Relaxed structures from a DFT study of an ordered monolayer of the carboxylic acid C13H23F3O2 (R-COOH → RCOO* + ½ H2, R = 12,12,12-trifluorododecyl) on bare Al(111)

They can include metastable forms, forms that only their symmetry keeps from distorting, and reference structures, such as a clean host or a free molecule. Many lattices were held, and may come from another functional. Learned potentials proposed many of the starting structures, and made any amorphous part.

A slab (12 Al, 13 C, 3 F, 22 H and 2 O atoms), relaxed in rev-vdW-DF2 with the first 6 atoms held:
52
Lattice="-4.2304 -2.4424 0 0 -4.8848 0 0 0 42" pbc="T T F"
Al -2.82 -3.257 1
Al 0 -3.257 1
Al -1.41 -0.814 1
Al -1.41 -4.071 3.303
Al -2.82 -1.628 3.303
Al 0 -1.628 3.303
Al -2.784 -4.873 5.701
Al -1.436 -2.428 5.696
Al 0 -0.051 5.759
Al -4.222 -5.668 7.911
Al -2.795 -3.215 8.194
Al -1.414 -5.659 8.261
O -3.069 -3.277 10.093
O -1.099 -0.838 10.174
C -4.176 -3.395 10.721
H -4.22 -4.871 12.205
C -4.115 -3.766 12.182
H -1.972 -3.712 12.271
H -0.78 -0.924 12.688
C -2.822 -3.36 12.882
H -2.747 -2.256 12.901
H -2.794 -5.025 14.259
C -2.718 -3.921 14.299
H -0.559 -3.855 14.393
H -3.583 -3.583 14.904
C -1.423 -3.535 15.009
H -1.353 -2.431 15.072
H -1.366 -5.238 16.341
C -1.294 -4.135 16.408
H -3.363 -6.504 16.494
H -2.156 -3.817 17.027
C -4.226 -6.202 17.119
H -4.162 -5.099 17.206
H -4.157 -3.048 18.414
C -4.095 -6.83 18.505
H -1.933 -1.873 18.624
H -0.732 -4.09 19.125
C -2.807 -6.459 19.236
H -2.746 -5.357 19.33
H -2.743 -3.31 20.529
C -2.707 -2.207 20.622
H -0.551 -2.118 20.837
H -3.597 -6.81 21.216
C -1.452 -1.803 21.393
H -1.409 -5.587 21.465
H -1.409 -3.51 22.751
C -1.446 -2.413 22.795
F -3.314 -4.791 23.076
H -2.359 -2.141 23.342
C -0.29 -1.985 23.645
F -0.235 -0.623 23.82
F -0.315 -2.539 24.884

A slab (12 Al, 13 C, 3 F, 22 H and 2 O atoms), relaxed in rev-vdW-DF2 with the first 6 atoms held:
52
Lattice="-4.2304 -2.4424 0 0 -4.8848 0 0 0 42" pbc="T T F"
Al -2.82 -3.257 1
Al 0 -3.257 1
Al -1.41 -0.814 1
Al -1.41 -4.071 3.303
Al -2.82 -1.628 3.303
Al 0 -1.628 3.303
Al -2.809 -4.915 5.695
Al -0.023 -4.862 5.697
Al -1.363 -2.412 5.765
Al -2.844 -3.279 7.914
Al -0.004 -3.285 8.203
Al -1.43 -5.705 8.26
O -0.192 -3.075 10.104
O -1.325 -1.118 10.171
C -0.821 -2.155 10.73
C -1.064 -2.35 12.205
H -4.164 -6.614 12.306
H -2.075 -2.805 12.271
H -1.148 -1.36 12.685
H -3.291 -5.203 12.908
C -0.053 -3.252 12.905
H -1.468 -4.09 14.304
C -0.472 -3.605 14.331
H -3.562 -2.996 14.432
H -0.607 -2.68 14.926
C -3.718 -6.971 15.044
H -2.729 -1.592 15.108
C -4.178 -2.494 16.443
H -0.936 -0.546 16.372
H -3.029 -4.324 16.543
H -0.111 -4.029 17.057
C -3.205 -3.424 17.163
H -2.22 -2.925 17.255
C -3.691 -3.848 18.548
H -0.446 -1.904 18.452
H -2.542 -5.679 18.669
H -3.871 -2.947 19.166
C -2.728 -4.777 19.283
H -1.746 -4.276 19.388
H -4.207 -5.708 20.563
C -3.235 -5.187 20.664
H -2.081 -2.127 20.875
H -3.441 -4.28 21.262
C -2.26 -6.076 21.436
H -1.286 -5.563 21.514
H -3.725 -6.972 22.782
C -2.79 -6.395 22.834
F -1.56 -3.529 23.103
H -3.01 -5.472 23.388
C -1.847 -2.306 23.682
F -0.639 -1.676 23.864
F -2.344 -2.571 24.916

A slab (12 Al, 13 C, 3 F, 22 H and 2 O atoms), relaxed in rev-vdW-DF2 with the first 6 atoms held:
52
Lattice="-4.2304 -2.4424 0 0 -4.8848 0 0 0 42" pbc="T T F"
Al -2.82 -3.257 1
Al 0 -3.257 1
Al -1.41 -0.814 1
Al -1.41 -4.071 3.303
Al -2.82 -1.628 3.303
Al 0 -1.628 3.303
Al -2.843 -4.856 5.698
Al -1.404 -2.47 5.696
Al -4.182 -2.414 5.765
Al -1.438 -5.705 7.913
Al -0.023 -3.24 8.191
Al -2.832 -3.267 8.265
O -4.165 -5.94 10.087
O -3.043 -3.018 10.181
C -3.678 -6.936 10.728
C -3.901 -6.949 12.218
H -0.605 -1.568 12.221
H -0.549 -3.869 12.408
H -3.039 -6.44 12.694
H -3.165 -4.027 12.78
C -4.105 -3.448 12.832
H -1.296 -5.167 14.284
C -0.368 -0.887 14.275
H -1.358 -2.808 14.366
H -3.864 -2.752 14.871
H -3.946 -5.257 15.019
C -0.646 -2.215 14.972
H -2.138 -1.428 16.323
C -1.212 -2.035 16.38
H -2.218 -3.948 16.484
H -0.503 -1.441 16.989
C -1.519 -3.346 17.097
H -0.592 -3.949 17.175
H -3.042 -2.549 18.41
C -2.11 -3.143 18.492
H -3.105 -5.062 18.635
H -1.416 -2.529 19.098
C -2.407 -4.445 19.233
H -1.476 -5.038 19.316
H -3.928 -3.639 20.55
C -2.985 -4.215 20.628
H -3.971 -6.133 20.856
H -2.292 -3.581 21.211
C -3.243 -5.507 21.402
H -2.307 -6.089 21.459
C -3.756 -5.214 22.813
H -0.495 -2.254 22.783
F -0.649 -4.85 23.093
H -3.057 -4.563 23.355
C -3.954 -6.433 23.657
F -2.799 -2.279 23.811
F -0.175 -3.7 24.903

A slab (28 Al, 26 C, 6 F, 44 H and 4 O atoms), relaxed in rev-vdW-DF2 with the first 14 atoms held:
108
Lattice="-9.8709 -2.4424 0 0 -4.8848 0 0 0 42" pbc="T T F"
Al -7.051 -5.699 1
Al -4.23 -5.699 1
Al -8.461 -3.257 1
Al -5.641 -3.257 1
Al -2.82 -3.257 1
Al 0 -3.257 1
Al -1.41 -0.814 1
Al -8.461 -6.513 3.303
Al -7.051 -4.071 3.303
Al -4.23 -4.071 3.303
Al -1.41 -4.071 3.303
Al -5.641 -1.628 3.303
Al -2.82 -1.628 3.303
Al 0 -1.628 3.303
Al -9.836 -7.303 5.617
Al -5.672 -4.867 5.601
Al -2.822 -4.857 5.586
Al -7.057 -2.478 5.636
Al -4.242 -2.479 5.616
Al -1.419 -2.46 5.607
Al -8.514 -4.856 5.694
Al -4.236 -5.709 7.799
Al -7.053 -5.738 7.918
Al -1.406 -0.784 7.856
Al -2.811 -3.225 8.149
Al -5.65 -3.262 8.206
Al -0.013 -3.272 8.177
Al -8.435 -3.266 8.292
O -9.8 -5.469 10.076
O -5.321 -3.501 10.107
O -3.064 -3.393 10.05
O -8.642 -3.534 10.2
C -4.166 -3.782 10.583
C -9.268 -4.514 10.739
H -5.886 -5.808 11.472
H -3.371 -5.504 11.461
C -4.059 -4.691 11.776
C -9.347 -4.578 12.247
H -0.745 -3.871 12.187
C -5.373 -5.267 12.29
H -8.402 -5.056 12.574
H -6.046 -4.442 12.587
H -3.516 -4.151 12.572
H -9.324 -3.548 12.642
H -1.603 -2.382 12.57
C -0.668 -2.939 12.773
H -4.486 -2.16 13.141
H -7 -2.406 13.325
C -5.13 -1.32 13.471
H -1.796 -5.04 14.092
C -6.406 -1.878 14.097
H -4.551 -5.674 14.251
C -0.563 -3.275 14.262
H -9.478 -6.246 14.445
H -7.034 -5.922 14.45
H -2.672 -3.602 14.64
C -1.717 -4.153 14.752
H -5.53 -3.683 14.914
H -0.519 -2.346 14.866
H -8.034 -3.839 15.254
C -6.122 -2.817 15.27
C -7.379 -3.317 15.98
H -5.477 -2.294 16.004
H -2.777 -1.524 15.952
C -1.578 -4.625 16.2
H -7.962 -2.448 16.344
H -0.614 -0.273 16.318
H -3.682 -5.01 16.547
C -2.716 -5.545 16.644
H -6.512 -5.129 16.793
H -1.527 -3.748 16.875
H -8.998 -5.243 17.205
C -7.075 -4.246 17.156
H -3.749 -2.965 17.839
C -8.324 -4.71 17.904
H -6.398 -3.726 17.862
C -2.558 -1.168 18.076
H -1.588 -1.695 18.171
H -8.89 -3.823 18.253
C -3.681 -2.103 18.532
H -4.653 -1.574 18.457
H -7.458 -6.505 18.755
H -2.498 -5.192 18.768
C -8.009 -5.607 19.101
H -0.063 -4.154 19.199
H -7.321 -5.077 19.785
H -4.645 -4.431 19.839
C -9.258 -6.036 19.871
H -2.511 -3.127 20.037
C -3.481 -2.602 19.962
H -9.814 -5.141 20.201
H -5.569 -3.006 20.355
C -4.597 -3.519 20.461
H -3.403 -1.734 20.64
H -8.406 -2.945 20.786
C -8.911 -6.896 21.088
F -1.174 -0.653 21.144
H -8.228 -6.363 21.767
F -5.73 -5.872 21.809
C -0.244 -4.846 21.901
C -4.377 -3.901 21.927
H -3.456 -4.493 22.048
F -0.909 -3.763 22.41
C -5.503 -4.703 22.515
F -6.698 -4.03 22.505
H -4.27 -3.001 22.553
F -9.796 -3.209 22.949
F -5.263 -5.073 23.802

A slab (28 Al, 26 C, 6 F, 44 H and 4 O atoms), relaxed in rev-vdW-DF2 with the first 14 atoms held:
108
Lattice="-9.8709 -2.4424 0 0 -4.8848 0 0 0 42" pbc="T T F"
Al -7.051 -5.699 1
Al -4.23 -5.699 1
Al -8.461 -3.257 1
Al -5.641 -3.257 1
Al -2.82 -3.257 1
Al 0 -3.257 1
Al -1.41 -0.814 1
Al -8.461 -6.513 3.303
Al -7.051 -4.071 3.303
Al -4.23 -4.071 3.303
Al -1.41 -4.071 3.303
Al -5.641 -1.628 3.303
Al -2.82 -1.628 3.303
Al 0 -1.628 3.303
Al -8.462 -4.869 5.601
Al -5.612 -4.861 5.625
Al -2.815 -4.916 5.611
Al -7.066 -2.47 5.621
Al -1.427 -2.426 5.592
Al -0.006 -0.041 5.644
Al -4.285 -2.421 5.668
Al 0 -3.246 7.842
Al -7.057 -5.666 7.878
Al -2.804 -3.28 7.873
Al -4.21 -5.679 8.106
Al -8.462 -3.26 8.202
Al -5.668 -3.253 8.234
Al -1.399 -0.841 8.239
O -4.299 -5.92 9.993
O -8.725 -3.222 10.114
O -5.432 -2.986 10.133
O -1.119 -0.819 10.16
C -9.844 -3.22 10.734
C -4.765 -2.024 10.656
H -3.346 -5.131 12.048
C -4.422 -2.1 12.119
C -9.816 -3.162 12.244
H -3.563 -2.8 12.168
H -8.197 -6.625 12.313
H -0.784 -4.96 12.564
H -7.691 -3.407 12.581
H -0.194 -1.736 12.615
C -4.03 -5.648 12.743
H -5.247 -2.596 12.655
H -4.927 -5.006 12.828
C -8.487 -2.679 12.824
H -2.326 -3.911 14.013
H -2.459 -1.558 13.988
C -3.357 -0.922 14.104
H -6.965 -5.855 14.292
C -8.554 -2.433 14.331
H -9.383 -6.616 14.549
C -2.949 -4.479 14.733
H -6.437 -2.59 14.773
H -4.023 -1.468 14.798
H -3.85 -3.856 14.902
H -8.804 -3.375 14.861
C -7.256 -1.854 14.896
H -1.114 -2.759 15.94
H -1.291 -0.382 15.871
C -2.184 -4.636 16.043
H -5.822 -4.802 16.226
C -7.352 -6.322 16.364
H -8.2 -5.619 16.485
C -1.751 -3.31 16.661
H -2.809 -5.19 16.767
H -2.641 -2.671 16.82
H -5.231 -1.483 16.801
C -6.077 -5.657 16.884
H -7.593 -2.32 16.99
H -0.116 -4.115 17.823
H -9.781 -4.048 17.898
C -1.002 -3.472 17.981
H -4.725 -3.576 18.143
C -6.184 -5.164 18.326
H -7.056 -4.486 18.413
C -0.564 -2.152 18.608
H -4.056 -5.103 18.737
H -1.645 -4.017 18.698
C -4.934 -4.432 18.816
H -1.448 -1.506 18.764
H -6.397 -6.021 18.996
H -8.823 -5.433 19.773
C -9.706 -4.788 19.934
H -8.589 -2.931 19.906
H -3.714 -2.247 20.095
C -5.065 -3.932 20.252
H -5.969 -3.301 20.331
H -2.943 -3.746 20.646
C -9.259 -3.483 20.591
H -0.489 -2.894 20.635
C -3.855 -3.134 20.74
H -0.262 -0.393 20.774
H -5.231 -4.795 20.925
H -7.663 -4.41 21.736
F -7.238 -6.642 21.81
C -8.536 -3.766 21.908
F -2.486 -0.879 21.934
C -4.028 -2.69 22.194
H -4.903 -2.031 22.303
H -9.197 -4.296 22.61
C -8.037 -2.552 22.626
C -2.843 -1.944 22.74
F -1.727 -2.73 22.844
H -4.19 -3.558 22.856
F -9.041 -6.631 23.078
F -7.263 -2.868 23.706
F -3.084 -1.424 23.976

A slab (28 Al, 26 C, 6 F, 44 H and 4 O atoms), relaxed in rev-vdW-DF2 with the first 14 atoms held:
108
Lattice="-9.8709 -2.4424 0 0 -4.8848 0 0 0 42" pbc="T T F"
Al -7.051 -5.699 1
Al -4.23 -5.699 1
Al -8.461 -3.257 1
Al -5.641 -3.257 1
Al -2.82 -3.257 1
Al 0 -3.257 1
Al -1.41 -0.814 1
Al -8.461 -6.513 3.303
Al -7.051 -4.071 3.303
Al -4.23 -4.071 3.303
Al -1.41 -4.071 3.303
Al -5.641 -1.628 3.303
Al -2.82 -1.628 3.303
Al 0 -1.628 3.303
Al -9.84 -7.3 5.618
Al -5.638 -4.865 5.611
Al -2.851 -4.913 5.594
Al -7.062 -2.479 5.621
Al -1.399 -2.465 5.58
Al -8.502 -4.864 5.683
Al -4.28 -2.421 5.662
Al -7.045 -5.733 7.879
Al -2.784 -3.318 7.852
Al -1.373 -0.846 7.856
Al -4.201 -5.707 8.129
Al -8.447 -3.279 8.215
Al -5.624 -3.294 8.218
Al -0.02 -3.294 8.302
O -4.186 -1.124 10.017
O -8.573 -3.534 10.117
O -5.359 -3.055 10.124
O -9.784 -5.442 10.215
C -4.635 -2.14 10.654
C -9.187 -4.448 10.766
H -3.342 -3.028 12.025
H -3.048 -5.382 12.082
C -4.192 -2.315 12.081
C -9.249 -4.312 12.27
H -7.812 -2.709 12.29
H -0.284 -1.264 12.483
H -4.986 -2.835 12.641
H -9.427 -5.31 12.707
H -7.134 -4.279 12.72
C -3.744 -1.026 12.759
H -4.615 -5.239 12.882
C -8.017 -3.627 12.868
H -2.194 -1.92 13.971
H -1.942 -4.3 14.068
C -3.069 -1.256 14.108
C -8.172 -3.28 14.348
H -6.711 -1.689 14.278
H -9.061 -2.63 14.477
C -2.619 -4.838 14.762
H -6.064 -3.237 14.842
H -3.755 -1.794 14.79
H -8.375 -4.197 14.939
H -3.497 -4.175 14.898
C -6.943 -2.566 14.915
H -1.038 -0.8 15.972
C -1.92 -5.03 16.105
H -0.807 -3.176 16.057
H -5.635 -5.401 16.228
H -7.985 -6.319 16.436
C -7.103 -2.101 16.363
C -1.484 -3.717 16.749
H -2.595 -0.684 16.796
C -5.871 -6.253 16.898
H -2.367 -3.061 16.878
H -4.994 -2.043 16.85
H -7.324 -2.973 17.012
H -9.777 -6.999 17.966
H -9.553 -4.487 18.062
C -0.789 -3.903 18.096
H -4.589 -4.131 18.179
C -6.035 -5.738 18.328
H -6.918 -5.071 18.378
C -0.358 -2.593 18.748
H -3.921 -5.65 18.794
C -4.808 -4.988 18.848
H -1.466 -4.445 18.783
H -1.243 -1.942 18.886
H -6.257 -1.704 19.003
H -8.648 -5.887 19.95
C -9.537 -5.245 20.092
H -8.423 -3.388 20.11
H -3.616 -2.804 20.167
C -4.976 -4.487 20.282
H -5.879 -3.85 20.343
H -2.859 -4.315 20.704
C -9.113 -3.944 20.772
C -3.769 -3.7 20.797
H -0.339 -3.36 20.769
H -5.162 -5.35 20.95
H -0.123 -0.856 20.929
H -7.55 -4.869 21.968
F -2.42 -1.454 22.027
C -8.432 -4.228 22.111
F -7.128 -2.226 22.053
C -3.955 -3.276 22.256
H -4.833 -2.622 22.368
H -9.114 -4.761 22.79
C -7.964 -3.01 22.841
C -2.777 -2.53 22.819
H -4.115 -4.153 22.906
F -1.657 -3.311 22.921
F -8.989 -7.085 23.237
F -7.242 -3.315 23.958
F -3.027 -2.026 24.06

A slab (16 Al, 13 C, 3 F, 22 H and 2 O atoms), relaxed in rev-vdW-DF2 with the first 8 atoms held:
56
Lattice="-5.6405 0 0 0 -4.8848 0 0 0 42" pbc="T T F"
Al -2.82 -3.257 1
Al 0 -3.257 1
Al -4.23 -0.814 1
Al -1.41 -0.814 1
Al -4.23 -4.071 3.303
Al -1.41 -4.071 3.303
Al -2.82 -1.628 3.303
Al 0 -1.628 3.303
Al -2.818 -4.839 5.643
Al -0.008 -4.838 5.644
Al -4.234 -2.463 5.687
Al -1.411 -2.443 5.668
Al -4.237 -0.769 7.844
Al -1.413 -0.753 7.935
Al -2.808 -3.187 8.2
Al -0.024 -3.19 8.24
O -5.357 -3.365 10.139
O -3.098 -3.342 10.099
C -4.213 -3.632 10.657
H -2.416 -0.647 11.473
H -4.932 -0.326 11.844
C -4.188 -4.398 11.955
C -2.813 -0.067 12.326
H -2.105 -4.117 12.478
H -4.592 -3.743 12.752
H -1.04 -2.03 13.124
H -3.548 -1.805 13.386
C -2.863 -0.954 13.568
C -1.49 -1.487 13.98
H -0.815 -0.635 14.191
H -3.305 -0.392 14.416
H -5.306 -3.42 14.836
H -2.19 -3.278 14.976
C -1.545 -2.406 15.2
C -0.174 -2.894 15.669
H -5.176 -2.022 15.91
H -2.043 -1.873 16.036
H -3.983 -4.811 16.588
H -0.86 -4.711 16.625
C -0.25 -3.822 16.881
C -4.524 -4.276 17.394
H -3.906 -3.386 17.629
H -0.793 -3.31 17.698
H -2.728 -1.317 18.366
H -5.237 -1.175 18.395
C -4.618 -0.287 18.629
C -3.252 -0.738 19.148
H -2.622 -4.741 19.358
H -5.159 -4.635 19.432
F -1.282 -2.703 20.089
H -3.951 -2.511 20.218
C -3.38 -1.588 20.415
C -2.053 -1.998 20.996
H -3.917 -1.038 21.206
F -1.293 -0.929 21.384
F -2.196 -2.805 22.086

A slab (16 Al, 13 C, 3 F, 22 H and 2 O atoms), relaxed in rev-vdW-DF2 with the first 8 atoms held:
56
Lattice="2.8203 4.8848 0 -2.8203 4.8848 0 0 0 42" pbc="T T F"
Al 0 1.628 1
Al -1.41 4.071 1
Al 1.41 4.071 1
Al 0 6.513 1
Al 0 3.257 3.303
Al -1.41 5.699 3.303
Al 1.41 5.699 3.303
Al 0 8.141 3.303
Al 0.009 4.875 5.65
Al -1.396 2.445 5.653
Al 1.397 2.452 5.666
Al 2.792 4.899 5.718
Al 0.028 6.506 7.916
Al -1.338 4.037 7.955
Al 0.071 1.615 8.295
Al 1.462 4.033 8.365
O -0.199 1.448 10.191
O 1.466 4.394 10.257
C 1.827 5.513 10.772
H -1.462 3.152 11.689
H 0.108 5.818 11.927
C 1.201 5.923 12.08
C -1.273 2.456 12.528
H -0.189 2.529 12.738
H 1.461 5.169 12.847
H -1.835 5.016 13.407
H -0.341 7.741 13.498
C 0.738 7.776 13.748
C -1.719 4.293 14.239
H -0.644 4.319 14.509
H 0.879 7.051 14.575
H 0.531 1.993 15.109
H 2.012 4.734 15.163
C -2.553 4.753 15.435
C 0.637 1.264 15.936
H -1.111 6.166 16.216
H 0.377 8.908 16.261
H 0.038 3.853 16.811
H 1.543 6.583 16.852
C -0.204 1.722 17.128
C 0.161 3.119 17.632
H 1.234 3.141 17.902
H -0.093 0.994 17.956
H -1.743 3.563 18.57
H -0.427 5.698 18.627
C -0.669 3.55 18.84
C -0.261 4.917 19.39
H -0.568 2.794 19.639
H 0.821 4.911 19.61
F -0.768 7.636 20.411
H -2.116 5.337 20.477
C -1.031 5.267 20.666
C -0.603 6.573 21.278
H -0.885 4.489 21.435
F 0.723 6.578 21.63
F -1.316 6.879 22.398

A slab (16 Al, 13 C, 3 F, 22 H and 2 O atoms), relaxed in rev-vdW-DF2 with the first 8 atoms held:
56
Lattice="2.8203 4.8848 0 -2.8203 4.8848 0 0 0 42" pbc="T T F"
Al 0 1.628 1
Al -1.41 4.071 1
Al 1.41 4.071 1
Al 0 6.513 1
Al 0 3.257 3.303
Al -1.41 5.699 3.303
Al 1.41 5.699 3.303
Al 0 8.141 3.303
Al 1.407 7.326 5.648
Al -0.001 9.761 5.646
Al 0.038 4.9 5.72
Al -1.388 7.338 5.676
Al -0.02 1.612 7.934
Al -1.475 4.03 7.93
Al -0.013 6.515 8.301
Al 1.411 4.048 8.368
O -0.04 6.177 10.195
O 1.078 4.214 10.259
C 0.286 5.083 10.774
H -2.119 5.947 11.701
H -0.836 3.746 11.927
C -0.375 4.742 12.084
C -1.426 5.75 12.541
H 0.409 4.58 12.847
H -0.944 6.721 12.764
H 1.714 6.539 13.409
H 0.094 9.192 13.486
C -2.216 5.256 13.751
C -0.43 1.383 14.244
H 0.085 2.323 14.527
H -1.525 5.004 14.58
H 1.041 4.833 15.144
H -0.131 7.073 15.112
C 1.567 5.767 15.43
C 0.546 6.784 15.94
H 1.072 7.715 16.235
H 2.248 5.482 16.256
H 0.821 2.675 16.809
H -0.799 5.339 16.83
C -0.281 6.276 17.12
C -1.307 7.289 17.63
H 0.399 5.995 17.949
H -0.785 8.226 17.91
H 0.167 0.975 18.551
H -1.02 3.18 18.627
C 0.718 1.895 18.831
C -0.259 2.931 19.388
H 0.289 3.864 19.608
H -1.4 6.479 19.63
F -0.048 8.734 20.416
H 1.273 6.419 20.478
C -0.945 2.44 20.666
C -1.862 3.463 21.28
H -0.197 2.18 21.434
F -1.204 4.615 21.63
F 0.34 7.886 22.403
